DFT results

the reactant complex of the gas-phase oxidative addition Rh(MeCp) + HI → RhH(MeCp)I, triplet | ωB97X-D3(BJ) | I-H bond length (bond that breaks during the reaction): 1.62 Å | I-H Mayer bond order (bond broken by the reaction): 0.94 | Rh–I separation for the bond created by the reaction: 2.59 Å | Mayer bond order of the Rh–I bond formed in the reaction: 0.57 | Rh–H separation for the bond created by the reaction: 3.47 Å | Mayer bond order of the Rh–H bond formed in the reaction: 0.02
transition state of the gas-phase oxidative addition Ru(PhEt) + HI → RuH(PhEt)I, triplet path; PhEt: ethylbenzene | ωB97X-D3(BJ) | bond-breaking I···H distance: 1.63 Å | MBO of the breaking I–H bond: 0.90 | length of the forming Ru–I bond: 2.67 Å | Mayer bond order of the forming Ru-I bond: 0.51 | length of the forming Ru–H bond: 2.61 Å | Mayer bond order of the forming Ru-H bond: 0.08
gas-phase oxidative addition of HI to Ni(PF3)3 to form NiHI(PF3)3 | ωB97X-D3(BJ) (remark: the path may end in a higher isomer of the product) | r_I–H (broken bond, product geometry): 3.93 Å | Mayer's bond order for the ruptured iodine-hydrogen bond in the reaction product: 0.06 | distance between the newly bonded Ni and I atoms in the product: 2.50 Å | MBO(Ni–I) for the new bond in the product: 0.81 | distance between the newly bonded Ni and H atoms in the product: 1.43 Å | MBO(Ni–H) for the new bond in the product: 0.76
the reactant complex of the gas-phase oxidative addition Ru(chd)(CO)2 + HI → RuH(chd)I(CO)2, singlet; chd: 1,3-cyclohexadiene | ωB97X-D3(BJ) | I-H bond length (bond that breaks during the reaction): 1.62 Å | I-H Mayer bond order (bond broken by the reaction): 0.95 | Ru–I separation for the bond created by the reaction: 2.69 Å | Mayer bond order of the Ru–I bond formed in the reaction: 0.54 | Ru–H separation for the bond created by the reaction: 3.50 Å | Mayer bond order of the Ru–H bond formed in the reaction: 0.00
reactant complex of the gas-phase oxidative addition Ir(C2H4)Cp + HI → IrH(C2H4)CpI, multiplicity = 1 | ωB97X-D3(BJ) | I-H bond length (bond that breaks during the reaction): 1.63 Å | I-H Mayer bond order (bond broken by the reaction): 0.93 | Ir–I separation for the bond created by the reaction: 2.56 Å | Mayer bond order of the Ir–I bond formed in the reaction: 0.64 | Ir–H separation for the bond created by the reaction: 3.39 Å | Mayer bond order of the Ir–H bond formed in the reaction: 0.02
gaseous HI⁺, doublet, cation of: hydrogen iodide | ωB97X-D3(BJ) | I–H distance: 1.625 Å
gas-phase oxidative addition Rh(C2H4)Cp + HI → RhH(C2H4)CpI | ωB97X-D3(BJ) | r_I–H (broken bond, product geometry): 2.73 Å | Mayer's bond order for the ruptured iodine-hydrogen bond in the reaction product: 0.03 | distance between the newly bonded Rh and I atoms in the product: 2.60 Å | MBO(Rh–I) for the new bond in the product: 0.88 | distance between the newly bonded Rh and H atoms in the product: 1.53 Å | MBO(Rh–H) for the new bond in the product: 0.81
gas-phase oxidative addition of HI to RhCl3 to form RhHCl3I | ωB97X-D3(BJ) (remark: a species has a lower, rearranged form) | r_I–H (broken bond, product geometry): 2.98 Å | Mayer's bond order for the ruptured iodine-hydrogen bond in the reaction product: 0.00 | distance between the newly bonded Rh and I atoms in the product: 2.60 Å | MBO(Rh–I) for the new bond in the product: 0.70 | distance between the newly bonded Rh and H atoms in the product: 1.48 Å | MBO(Rh–H) for the new bond in the product: 0.92